First-principles data

[HSE06] cubic La₂O₃, Au at an interstitial site (Auᵢ), atoms exchanged with reservoirs of the pure elements (remark: a lower state may be missing; the guest may have taken a host atom's site; not checked against measurements): defect formation energy at the valence band maximum (q = -1) = 6.75 eV
[r2SCAN+rVV10 with HSE06 band edges + a hydrogenic model with r2SCAN's band mass] paraguanajuatite (Bi₂Se₃), K at an interstitial site (Kᵢ), dopant-favourable growth limit, μ_K − μ_K(elemental) = -2.29 eV (remark: a lower state may be missing; not converged with the cell's size; not checked against measurements): defect formation energy at the valence band maximum (q = 0) = 1.48 eV
[r2SCAN with HSE06 band edges] ordered In₀.₂₅Al₀.₇₅P [P4̄3m, cubic], Ta at an interstitial site (Taᵢ), chemically ordered alloy, growth conditions giving the lowest formation energy, Δμ(Ta) = -1.29 eV with respect to elemental Ta (remark: a lower state may be missing; an unsure finite-size correction; not checked against measurements): defect formation energy at the valence band maximum (q = +4) = 2.02 eV, defect formation energy at the valence band maximum (q = +3) = 2.38 eV
[r2SCAN+rVV10 with HSE06 band edges] alpha-Sb₂Te₃, Co at an interstitial site (Coᵢ), dopant-favourable growth limit, μ_Co − μ_Co(elemental) = -0.37 eV (remark: an unsure finite-size correction; a lower state may be missing; not checked against measurements): defect formation energy at the valence band maximum (q = +3) = 2.14 eV, defect formation energy at the valence band maximum (q = +2) = 1.43 eV, defect formation energy at the valence band maximum (q = +1) = 1.28 eV, E_form (EF at midgap) = 1.50 eV